[LAK on r2SCAN geometries] amorphous gallium zinc oxide with an atomic Ga:Zn ratio of 1:1, Ga atom (bonded to 4 O; 3.28 Å from the defect) at interstitial H (charge -1; as H on metal; nearest metals Zn at 1.6 Å, Zn at 1.8 Å, Ga at 2.9 Å, Zn at 3.2 Å and Zn at 3.3 Å) (remark: such values missed their lab check; a learned potential made the glass; usually not the lowest form at this charge; the sign means little, as η is near 1): nuclear quadrupole coupling constant C_Q of ⁷¹Ga = 14.0 MHz
[r2SCAN with semicore states] amorphous indium zinc oxide with an atomic In:Zn ratio of 1:3, O atom (bonded to 2 In and 2 Zn at 1.97 to 2.24 Å), sample 5, generated by quenching, no defect introduced (remark: such values missed their lab check; a learned potential made the glass): ¹⁷O quadrupolar coupling constant C_Q = 2.41 MHz